amorphous Sn49In31Ga11Al9 oxide
functional: r2SCAN
remark: a learned potential made the glass
static dielectric constant: 13.6

non-crystalline Sb$_{40}$Se$_{32}$S$_{28}$
functional: r2SCAN
remark: a learned potential made the glass
static dielectric constant: 25.8

non-crystalline HfO$_2$–SiO$_2$–SrO (70 mol% HfO$_2$, 24 mol% SiO$_2$, 6 mol% SrO)
functional: r2SCAN
remark: a learned potential made the glass
static dielectric constant: 13.6

amorphous Hf51Zr40Sr9 oxide
functional: r2SCAN
remark: a learned potential made the glass
static dielectric constant: 19.1

non-crystalline Ta$_2$O$_5$–TiO$_2$–La$_2$O$_3$ (48.4 mol% Ta$_2$O$_5$, 41.3 mol% TiO$_2$, 10.3 mol% La$_2$O$_3$)
functional: r2SCAN
remark: a learned potential made the glass
static dielectric constant: 21.5

non-crystalline S$_{62}$Sb$_{17}$As$_{11}$Ge$_{10}$
functional: r2SCAN
remark: a learned potential made the glass
static dielectric constant: 11.2

non-crystalline ZnO–Al$_2$O$_3$–SnO$_2$–Ga$_2$O$_3$ (60.6 mol% ZnO, 17 mol% Al$_2$O$_3$, 18.2 mol% SnO$_2$, 4.2 mol% Ga$_2$O$_3$)
functional: r2SCAN
remark: a learned potential made the glass
static dielectric constant: 11.6

amorphous B59P23Al18 oxide
functional: r2SCAN
remark: a learned potential made the glass
static dielectric constant: 4.20